{"compound": "ScCa2SbO6", "space_group": "No. 11", "method": "DFT (r2SCAN)", "first-order pressure coefficient of the electronic gap [meV/GPa]": 35.5, "calculated bandgap volume deformation potential αV [eV]": -5.64, "calculated slope of the minimum direct gap vs. ln(V/V0) [eV]": -5.81, "modulus of hydrostatic compression [GPa]": 159}
{"compound": "LiInI4O12", "space_group": "No. 2", "method": "r2SCAN+rVV10", "first-order pressure coefficient of the electronic gap [meV/GPa]": -12.3, "calculated bandgap volume deformation potential αV [eV]": 0.48, "calculated slope of the minimum direct gap vs. ln(V/V0) [eV]": 0.26, "modulus of hydrostatic compression [GPa]": 38.8}
{"compound": "CsH", "space_group": "No. 63", "method": "r2SCAN+rVV10", "first-order pressure coefficient of the electronic gap [meV/GPa]": -84.7, "calculated bandgap volume deformation potential αV [eV]": 1.00, "calculated slope of the minimum direct gap vs. ln(V/V0) [eV]": -0.46, "modulus of hydrostatic compression [GPa]": 11.9, "observed": "CsH (6-coordinated): bulk modulus 8 GPa"}
{"compound": "LaKSiS4", "space_group": "No. 11", "method": "r2SCAN+rVV10", "first-order pressure coefficient of the electronic gap [meV/GPa]": -71.6, "calculated bandgap volume deformation potential αV [eV]": 1.94, "calculated slope of the minimum direct gap vs. ln(V/V0) [eV]": 2.11, "modulus of hydrostatic compression [GPa]": 27.2}
{"compound": "cubic Mg2Si", "method": "DFT (r2SCAN)", "first-order pressure coefficient of the electronic gap [meV/GPa]": -18.9, "calculated bandgap volume deformation potential αV [eV]": 1.10, "modulus of hydrostatic compression [GPa]": 58.2, "observed": "bulk modulus 55 GPa (Voigt average from measured stiffnesses)"}
{"compound": "CrMn5O8", "space_group": "No. 12", "method": "r2SCAN+U", "first-order pressure coefficient of the electronic gap [meV/GPa]": -5.6, "calculated bandgap volume deformation potential αV [eV]": 0.89, "calculated slope of the minimum direct gap vs. ln(V/V0) [eV]": 0.83, "d ln μ/d ln V of the magnetic moment μ": 0.20, "modulus of hydrostatic compression [GPa]": 160}
{"compound": "CoCr2Se4", "space_group": "C2/m", "method": "DFT (r2SCAN)", "first-order pressure coefficient of the electronic gap [meV/GPa]": -38.0, "calculated bandgap volume deformation potential αV [eV]": 2.53, "calculated slope of the minimum direct gap vs. ln(V/V0) [eV]": 2.20, "d ln μ/d ln V of the magnetic moment μ": 0.41, "modulus of hydrostatic compression [GPa]": 66.7}
{"compound": "Ga2ZnGeN4", "space_group": "No. 121", "method": "DFT (r2SCAN)", "first-order pressure coefficient of the electronic gap [meV/GPa]": 33.0, "calculated bandgap volume deformation potential αV [eV]": -6.35, "calculated slope of the minimum direct gap vs. ln(V/V0) [eV]": -6.35, "modulus of hydrostatic compression [GPa]": 193}